LAK + Boltzmann transport with a constant mean free path gives NiPd2Te2 [No. 72] (r2SCAN structure, axes c < a < b) (remark: the same calculation in r2SCAN missed its lab check; the mean Hall coefficient's sign depends on the scattering that is assumed) an ordinary weak-field Hall coefficient at 295 K (negative if electron-like) (field along a) of 2.00 ×10⁻¹⁰ m³/C, an ordinary weak-field Hall coefficient at 295 K (negative if electron-like) (field along b) of -3.98 ×10⁻¹⁰ m³/C, an ordinary weak-field Hall coefficient at 295 K (negative if electron-like) (field along c) of -0.653 ×10⁻¹⁰ m³/C and an ordinary weak-field Hall coefficient at 295 K (negative if electron-like) (averaged over directions) of -0.876 ×10⁻¹⁰ m³/C.
r²SCAN with spin–orbit coupling + Boltzmann transport with a constant mean free path gives ZrBe5 [No. 191] (r2SCAN structure) (remark: the same calculation in r2SCAN missed its lab check) an ordinary weak-field Hall coefficient at 295 K (negative if electron-like) (field along a) of 6.80 ×10⁻¹⁰ m³/C, an ordinary weak-field Hall coefficient at 295 K (negative if electron-like) (field along c) of 8.34 ×10⁻¹⁰ m³/C and an ordinary weak-field Hall coefficient at 295 K (negative if electron-like) (averaged over directions) of 7.31 ×10⁻¹⁰ m³/C.
PBEsol + Boltzmann transport with a constant mean free path gives Cu2Al3 [P-3m1] (r2SCAN structure) (remark: the same calculation in r2SCAN missed its lab check) an ordinary weak-field Hall coefficient at 295 K (negative if electron-like) (field along a) of 1.97 ×10⁻¹⁰ m³/C, an ordinary weak-field Hall coefficient at 295 K (negative if electron-like) (field along c) of 1.63 ×10⁻¹⁰ m³/C and an ordinary weak-field Hall coefficient at 295 K (negative if electron-like) (averaged over directions) of 1.86 ×10⁻¹⁰ m³/C.
PBEsol + Boltzmann transport with a constant mean free path gives Li2CuSn2 [I41/amd] (r2SCAN structure) (remark: the same calculation in r2SCAN missed its lab check) an ordinary weak-field Hall coefficient at 295 K (negative if electron-like) (field along a) of 6.41 ×10⁻¹⁰ m³/C, an ordinary weak-field Hall coefficient at 295 K (negative if electron-like) (field along c) of 2.06 ×10⁻¹⁰ m³/C and an ordinary weak-field Hall coefficient at 295 K (negative if electron-like) (averaged over directions) of 4.96 ×10⁻¹⁰ m³/C.
LAK + Boltzmann transport with a constant relaxation time gives γ-SrRh2As2 (r2SCAN structure) (remark: the same calculation in r2SCAN missed its lab check on Hall coefficients for a constant mean free path; the mean Hall coefficient's sign depends on the scattering that is assumed) an ordinary weak-field Hall coefficient at 295 K (negative if electron-like) (field along a) of 0.769 ×10⁻¹⁰ m³/C, an ordinary weak-field Hall coefficient at 295 K (negative if electron-like) (field along c) of 0.427 ×10⁻¹⁰ m³/C and an ordinary weak-field Hall coefficient at 295 K (negative if electron-like) (averaged over directions) of 0.655 ×10⁻¹⁰ m³/C.
r²SCAN with spin–orbit coupling + Boltzmann transport with a constant relaxation time predicts that SrAu2Ge2 [No. 139] (r2SCAN structure) (remark: the same calculation in r2SCAN missed its lab check on Hall coefficients for a constant mean free path) has an ordinary weak-field Hall coefficient at 295 K (negative if electron-like) (field along a) of 2.50 ×10⁻¹⁰ m³/C, an ordinary weak-field Hall coefficient at 295 K (negative if electron-like) (field along c) of -1.41 ×10⁻¹⁰ m³/C and an ordinary weak-field Hall coefficient at 295 K (negative if electron-like) (averaged over directions) of 1.20 ×10⁻¹⁰ m³/C.
LAK + Boltzmann transport with a constant relaxation time gives SrPd2As2 [No. 139] (r2SCAN structure) (remark: the same calculation in r2SCAN missed its lab check on Hall coefficients for a constant mean free path; a component's sign depends on the scattering that is assumed) an ordinary weak-field Hall coefficient at 295 K (negative if electron-like) (field along a) of -0.138 ×10⁻¹⁰ m³/C, an ordinary weak-field Hall coefficient at 295 K (negative if electron-like) (field along c) of -0.555 ×10⁻¹⁰ m³/C and an ordinary weak-field Hall coefficient at 295 K (negative if electron-like) (averaged over directions) of -0.277 ×10⁻¹⁰ m³/C.
LAK + Boltzmann transport with a constant mean free path gives hexagonal TaB2 (r2SCAN structure) (remark: the same calculation in r2SCAN missed its lab check) an ordinary weak-field Hall coefficient at 295 K (negative if electron-like) (field along a) of -1.20 ×10⁻¹⁰ m³/C, an ordinary weak-field Hall coefficient at 295 K (negative if electron-like) (field along c) of -0.944 ×10⁻¹⁰ m³/C and an ordinary weak-field Hall coefficient at 295 K (negative if electron-like) (averaged over directions) of -1.12 ×10⁻¹⁰ m³/C.
PBEsol + Boltzmann transport with a constant relaxation time predicts that Hf2Ag [No. 139] (r2SCAN structure) (remark: the same calculation in r2SCAN missed its lab check on Hall coefficients for a constant mean free path) has an ordinary weak-field Hall coefficient at 295 K (negative if electron-like) (field along a) of 7.19 ×10⁻¹⁰ m³/C, an ordinary weak-field Hall coefficient at 295 K (negative if electron-like) (field along c) of 3.21 ×10⁻¹⁰ m³/C and an ordinary weak-field Hall coefficient at 295 K (negative if electron-like) (averaged over directions) of 5.86 ×10⁻¹⁰ m³/C.
HSE06 + Boltzmann transport with a constant mean free path predicts that Pt3Ge2 [No. 63] (r2SCAN structure, axes a < c < b) (remark: the same calculation in r2SCAN missed its lab check; a component's sign depends on the scattering that is assumed) has an ordinary weak-field Hall coefficient at 295 K (negative if electron-like) (field along a) of -0.113 ×10⁻¹⁰ m³/C, an ordinary weak-field Hall coefficient at 295 K (negative if electron-like) (field along b) of -0.645 ×10⁻¹⁰ m³/C, an ordinary weak-field Hall coefficient at 295 K (negative if electron-like) (field along c) of -1.34 ×10⁻¹⁰ m³/C and an ordinary weak-field Hall coefficient at 295 K (negative if electron-like) (averaged over directions) of -0.698 ×10⁻¹⁰ m³/C.
r²SCAN with spin–orbit coupling + Boltzmann transport with a constant relaxation time gives BaAg5 [No. 191] (r2SCAN structure) (remark: the same calculation in r2SCAN missed its lab check on Hall coefficients for a constant mean free path; a component's sign depends on the scattering that is assumed; so anisotropic that a polycrystal's value can lie far from the mean) an ordinary weak-field Hall coefficient at 295 K (negative if electron-like) (field along a) of 0.413 ×10⁻¹⁰ m³/C, an ordinary weak-field Hall coefficient at 295 K (negative if electron-like) (field along c) of -4.04 ×10⁻¹⁰ m³/C and an ordinary weak-field Hall coefficient at 295 K (negative if electron-like) (averaged over directions) of -1.07 ×10⁻¹⁰ m³/C.
r²SCAN with spin–orbit coupling + Boltzmann transport with a constant relaxation time gives LaIrGe [I41md] (r2SCAN structure) (remark: the same calculation in r2SCAN missed its lab check on Hall coefficients for a constant mean free path) an ordinary weak-field Hall coefficient at 295 K (negative if electron-like) (field along a) of 5.56 ×10⁻¹⁰ m³/C, an ordinary weak-field Hall coefficient at 295 K (negative if electron-like) (field along c) of -1.23 ×10⁻¹⁰ m³/C and an ordinary weak-field Hall coefficient at 295 K (negative if electron-like) (averaged over directions) of 3.30 ×10⁻¹⁰ m³/C.
LAK + Boltzmann transport with a constant relaxation time predicts that LuPb3 [Pm-3m] (r2SCAN structure) (remark: the same calculation in r2SCAN missed its lab check on Hall coefficients for a constant mean free path) has an ordinary weak-field Hall coefficient at 295 K (negative if electron-like) of 0.935 ×10⁻¹⁰ m³/C.
r²SCAN + Boltzmann transport with a constant mean free path predicts that BaZnSi [No. 194] (r2SCAN structure) (remark: this method missed its lab check; the mean Hall coefficient's sign depends on the scattering that is assumed; the bands' parts of the mean Hall coefficient nearly cancel, so unequal scattering could change even its sign; so anisotropic that a polycrystal's value can lie far from the mean) has an ordinary weak-field Hall coefficient at 295 K (negative if electron-like) (field along a) of -22.2 ×10⁻¹⁰ m³/C, an ordinary weak-field Hall coefficient at 295 K (negative if electron-like) (field along c) of 9.46 ×10⁻¹⁰ m³/C and an ordinary weak-field Hall coefficient at 295 K (negative if electron-like) (averaged over directions) of -11.7 ×10⁻¹⁰ m³/C.
r²SCAN + Boltzmann transport with a constant relaxation time gives BaPtCd2 [No. 63] (r2SCAN structure, axes a < c < b) (remark: this method missed its lab check on Hall coefficients for a constant mean free path; a component's sign depends on the scattering that is assumed; so anisotropic that a polycrystal's value can lie far from the mean) an ordinary weak-field Hall coefficient at 295 K (negative if electron-like) (field along a) of 4.15 ×10⁻¹⁰ m³/C, an ordinary weak-field Hall coefficient at 295 K (negative if electron-like) (field along b) of 3.13 ×10⁻¹⁰ m³/C, an ordinary weak-field Hall coefficient at 295 K (negative if electron-like) (field along c) of -0.431 ×10⁻¹⁰ m³/C and an ordinary weak-field Hall coefficient at 295 K (negative if electron-like) (averaged over directions) of 2.29 ×10⁻¹⁰ m³/C.
r²SCAN + Boltzmann transport with electron-phonon scattering gives ZrCd [P4/nmm] (remark: this method missed its lab check on Hall coefficients for a constant mean free path) an ordinary weak-field Hall coefficient at 295 K (negative if electron-like) (field along a) of 9.05 ×10⁻¹⁰ m³/C, an ordinary weak-field Hall coefficient at 295 K (negative if electron-like) (field along c) of 1.59 ×10⁻¹⁰ m³/C, an ordinary weak-field Hall coefficient at 295 K (negative if electron-like) (averaged over directions) of 6.57 ×10⁻¹⁰ m³/C and a phonon-limited Hall mobility at 295 K (from the means over directions) of 22 cm²/(V s).
HSE06 + Boltzmann transport with a constant relaxation time predicts that Sr2Pb3 [P4/mbm] (r2SCAN structure) (remark: the same calculation in r2SCAN missed its lab check on Hall coefficients for a constant mean free path) has an ordinary weak-field Hall coefficient at 295 K (negative if electron-like) (field along a) of 0.285 ×10⁻¹⁰ m³/C, an ordinary weak-field Hall coefficient at 295 K (negative if electron-like) (field along c) of 10.8 ×10⁻¹⁰ m³/C and an ordinary weak-field Hall coefficient at 295 K (negative if electron-like) (averaged over directions) of 3.80 ×10⁻¹⁰ m³/C.
LAK + Boltzmann transport with a constant mean free path predicts that LuOsB2 [No. 62] (r2SCAN structure, axes b < a < c) (remark: the same calculation in r2SCAN missed its lab check; a component's sign depends on the scattering that is assumed) has an ordinary weak-field Hall coefficient at 295 K (negative if electron-like) (field along a) of -12.8 ×10⁻¹⁰ m³/C, an ordinary weak-field Hall coefficient at 295 K (negative if electron-like) (field along b) of 8.58 ×10⁻¹⁰ m³/C, an ordinary weak-field Hall coefficient at 295 K (negative if electron-like) (field along c) of 1.30 ×10⁻¹⁰ m³/C and an ordinary weak-field Hall coefficient at 295 K (negative if electron-like) (averaged over directions) of -0.962 ×10⁻¹⁰ m³/C.
r²SCAN + Boltzmann transport with a constant relaxation time gives Cu3Au-type Mg3In (r2SCAN structure) (remark: this method missed its lab check on Hall coefficients for a constant mean free path; the mean Hall coefficient's sign depends on the scattering that is assumed) an ordinary weak-field Hall coefficient at 295 K (negative if electron-like) of 0.399 ×10⁻¹⁰ m³/C.
PBEsol + Boltzmann transport with electron-phonon scattering gives fcc Au (remark: the same calculation in r2SCAN missed its lab check on Hall coefficients for a constant mean free path) an ordinary weak-field Hall coefficient at 295 K (negative if electron-like) of -0.720 ×10⁻¹⁰ m³/C and a phonon-limited Hall mobility at 295 K of 31 cm²/(V s).
LAK + Boltzmann transport with a constant mean free path predicts that LaMg3 [No. 225] (r2SCAN structure) (remark: the same calculation in r2SCAN missed its lab check) has an ordinary weak-field Hall coefficient at 295 K (negative if electron-like) of -2.09 ×10⁻¹⁰ m³/C.
LAK + Boltzmann transport with a constant relaxation time gives ZrMoSi [Pnma] (r2SCAN structure, axes b < a < c) (remark: the same calculation in r2SCAN missed its lab check on Hall coefficients for a constant mean free path; a component's sign depends on the scattering that is assumed) an ordinary weak-field Hall coefficient at 295 K (negative if electron-like) (field along a) of -0.396 ×10⁻¹⁰ m³/C, an ordinary weak-field Hall coefficient at 295 K (negative if electron-like) (field along b) of -7.57 ×10⁻¹⁰ m³/C, an ordinary weak-field Hall coefficient at 295 K (negative if electron-like) (field along c) of 2.39 ×10⁻¹⁰ m³/C and an ordinary weak-field Hall coefficient at 295 K (negative if electron-like) (averaged over directions) of -1.86 ×10⁻¹⁰ m³/C.
LAK + Boltzmann transport with a constant mean free path predicts that Chevrel-phase LaMo6S8 (r2SCAN structure) (remark: the same calculation in r2SCAN missed its lab check; so anisotropic that a polycrystal's value can lie far from the mean) has an ordinary weak-field Hall coefficient at 295 K (negative if electron-like) (field along a) of 8.76 ×10⁻¹⁰ m³/C, an ordinary weak-field Hall coefficient at 295 K (negative if electron-like) (field along c) of 27.1 ×10⁻¹⁰ m³/C and an ordinary weak-field Hall coefficient at 295 K (negative if electron-like) (averaged over directions) of 14.9 ×10⁻¹⁰ m³/C.
r²SCAN with spin–orbit coupling + Boltzmann transport with a constant relaxation time gives HfI3 [P63/mcm] (r2SCAN structure) (remark: the same calculation in r2SCAN missed its lab check on Hall coefficients for a constant mean free path; without dispersion, so weakly bound layers or chains may lie too far apart; so anisotropic that a polycrystal's value can lie far from the mean) an ordinary weak-field Hall coefficient at 295 K (negative if electron-like) (field along a) of -10.0 ×10⁻¹⁰ m³/C, an ordinary weak-field Hall coefficient at 295 K (negative if electron-like) (field along c) of -166 ×10⁻¹⁰ m³/C and an ordinary weak-field Hall coefficient at 295 K (negative if electron-like) (averaged over directions) of -62.0 ×10⁻¹⁰ m³/C.